Q: What does PBE+D3(BJ) give for a sheet of GaTe (+1% uniaxial strain in its plane, at right angles to a shortest lattice vector)?
A: The ionization energy is 5.30 eV.

Q: What does PBE0@PBE give for a two-dimensional structure of BiSbSe$_{2}$Te?
A: The ionization energy is 6.18 eV.

Task: estimate the DFT-PBEsol result for a two-dimensional structure of ordered WSe$_{0.5}$Te$_{1.5}$ (remark: doubtful).
Answer: ionization energy 4.49 eV

Task: estimate the DFT (r2SCAN) result for a two-dimensional structure of hafnium(IV) selenide (HfSe$_{2}$).
Answer: ionization energy 5.94 eV

Task: estimate the DFT (LDA) result for a sheet of WMoS4.
Answer: ionization energy 6.08 eV

Q: What does DFT (r2SCAN) give for a sheet of MoS2 (-1.6% biaxial strain in its plane)?
A: The ionization energy is 6.12 eV.

Task: estimate the DFT-PBEsol result for a two-dimensional structure of bismuth thiobromide (BiSBr).
Answer: ionization energy 6.71 eV

Task: estimate the TPSS result for a two-dimensional structure of indium(II) selenide (InSe).
Answer: ionization energy 6.03 eV

Task: estimate the vdW-DF result for a two-dimensional structure of GeBi$_{2}$Te$_{4}$ (in the MnBi$_{2}$Te$_{4}$ lattice).
Answer: ionization energy 5.10 eV

Task: estimate the LAK result for a two-dimensional structure of ordered PbS$_{0.5}$Se$_{0.5}$ (remark: doubtful).
Answer: ionization energy 4.43 eV

Q: What does DFT-PBE give for a two-dimensional structure of In$_{2}$GaSb$_{3}$Te$_{9}$ (remark: doubtful)?
A: The ionization energy is 4.71 eV.

Task: estimate the DFT-PBEsol result for a two-dimensional structure of GeSnS$_{2}$Se$_{2}$ (in the ZrSnS$_{2}$Se$_{2}$ lattice).
Answer: ionization energy 6.19 eV

Task: estimate the DFT-PBE result for a two-dimensional structure of Hf$_{2}$Zr$_{2}$Se$_{3}$S$_{5}$.
Answer: ionization energy 5.99 eV

Q: What does hybrid DFT (HSE06) give for a two-dimensional structure of Ti$_{4}$N$_{4}$Cl$_{3}$Br (remark: doubtful)?
A: The ionization energy is 7.08 eV.

Task: estimate the HSE06@PBE result for a two-dimensional structure of tin(II) sulfate (SnSO$_{4}$) (-1% equibiaxial in-plane strain).
Answer: ionization energy 8.77 eV

Q: What does DFT-PBEsol give for a two-dimensional structure of HfSSe?
A: The ionization energy is 5.67 eV.

Q: What does hybrid DFT (HSE06) give for a two-dimensional structure of tungsten(IV) sulfide (WS$_{2}$)?
A: The ionization energy is 6.09 eV.

Q: What does DFT (r2SCAN) give for a two-dimensional structure of tungsten(IV) telluride (WTe$_{2}$)?
A: The ionization energy is 4.87 eV.

Task: estimate the hybrid DFT (HSE06) result for a sheet of CdMgCl4.
Answer: ionization energy 8.92 eV

Task: estimate the DFT (LDA) result for a two-dimensional structure of Bi$_{5}$SbTe$_{9}$ (-1% equibiaxial in-plane strain).
Answer: ionization energy 5.40 eV

Q: What does HSE06@PBE give for a sheet of MgSn3O4 (remark: doubtful)?
A: The ionization energy is 6.02 eV.

Q: What does DFT-PBE give for a two-dimensional structure of MoSeTe (ΔL/L$_{0}$ = +1.5% along the in-plane direction orthogonal to a shortest lattice vector, other dimensions clamped) (remark: doubtful)?
A: The ionization energy is 5.53 eV.

Task: estimate the DFT-PBE result for a sheet of GeSb2STe3 (+3% uniaxial strain in its plane, at right angles to a shortest lattice vector) (remark: doubtful).
Answer: ionization energy 5.00 eV

Q: What does HSE06@PBE give for a sheet of GeTe?
A: The ionization energy is 4.11 eV.

Task: estimate the DFT-PBE result for a two-dimensional structure of MnNiP$_{2}$S$_{6}$ (uniaxial Δa/a$_{0}$ = -2%, with a the shortest lattice vector).
Answer: ionization energy 5.24 eV

Task: estimate the DFT-PBE result for a two-dimensional structure of PbSnNF (remark: doubtful).
Answer: ionization energy 5.03 eV

Q: What does DFT-PBE give for a two-dimensional structure of tungsten(IV) selenide (WSe$_{2}$)?
A: The ionization energy is 5.10 eV.

Q: What does DFT-PBEsol give for a two-dimensional structure of GeBiSbSe$_{4}$ (remark: doubtful)?
A: The ionization energy is 5.62 eV.

Q: What does HSE06@PBE give for a two-dimensional structure of BiSb$_{3}$Se$_{4}$Te$_{2}$ (+0.8% equibiaxial in-plane strain)?
A: The ionization energy is 5.91 eV.

Q: What does DFT-PBEsol give for a two-dimensional structure of MoSSe (uniaxially strained in-plane by +1.5%, normal to a shortest lattice vector) (remark: doubtful)?
A: The ionization energy is 6.08 eV.

Q: What does hybrid DFT (HSE06) give for a two-dimensional structure of BiSbSeTe$_{2}$ (remark: doubtful)?
A: The ionization energy is 5.52 eV.

Task: estimate the DFT (r2SCAN) result for a two-dimensional structure of WMoS$_{2}$Te$_{2}$ (remark: doubtful).
Answer: ionization energy 4.50 eV